* Bi₂Mg₂Ca in P3̄m1, No. 164, Bi_Mg⁰, 30-atom cell: GGA-PBEsol avg. 1NN radial relaxation around the defect (+ outward, − inward) 0.238 Å, greatest distance moved by any host atom 0.248 Å
* Ta₂O₅ in Pbam, No. 55, V_O⁰ (site 2 of 3), 28-atom cell: GGA-PBE avg. 1NN radial relaxation around the defect (+ outward, − inward) 0.821 Å, greatest distance moved by any host atom 1.248 Å
* GaIn₂SbAs₂ in P3m1, No. 156, Ga_In⁰ (site 1 of 4), 48-atom cell: GGA-PBE avg. 1NN radial relaxation around the defect (+ outward, − inward) -0.127 Å, greatest distance moved by any host atom 0.150 Å
* Zr2CN in P4/mmm, neutral Zr vacancy (next to 4 C and 2 N), 32-atom cell: r²SCAN avg. 1NN radial relaxation around the defect (+ outward, − inward) 0.097 Å, greatest distance moved by any host atom 0.116 Å
* Zn₃Pd in P6̄m2, No. 187, V_Zn⁰ (next to 12 Zn), 36-atom cell: r²SCAN avg. 1NN radial relaxation around the defect (+ outward, − inward) -0.041 Å, greatest distance moved by any host atom 0.059 Å
* Ba2Sr2MoRuO8 in Amm2, neutral Ba-on-Sr antisite (site 2 of 2), 28-atom cell: GGA-PBE avg. 1NN radial relaxation around the defect (+ outward, − inward) 0.047 Å, greatest distance moved by any host atom 0.093 Å
* Ba₄As₃ in I4̄3d, No. 220, V_Ba⁰, 28-atom cell: GGA-PBEsol avg. 1NN radial relaxation around the defect (+ outward, − inward) 0.001 Å, greatest distance moved by any host atom 0.520 Å
* ordered Si₀.₅Ge₀.₅ in P3m1, No. 156, V_Ge⁰ (next to 1 Ge and 3 Si), 32-atom cell: GGA-PBEsol avg. 1NN radial relaxation around the defect (+ outward, − inward) -0.191 Å, greatest distance moved by any host atom 0.571 Å